compound	case	method	remark	C-Zr separation at the saddle point (bond formed in the reaction) [Å]	In-F separation at the saddle point (bond formed in the reaction) [Å]	interatomic In-C distance in the activated complex (bond cleaved by the reaction) [Å]	interatomic F-Zr distance in the activated complex (bond cleaved by the reaction) [Å]	lower bound on the imaginary frequency of the transition state [cm^-1]
F-terminated m-ZrO$_{2}$($\bar{1}$11) (18.0 F nm⁻²)	ligand transfer F* + In(CH3)3 → CH3* + InF(CH3)2, which hands CH3 to a top Zr atom (originally bonded to 5 F and 3 O), A = 1.33 nm² per surface cell	r2SCAN+rVV10	the starting site has a lower form; the surface is metastable, as it has a lower form	2.63	2.21	2.41	2.00	40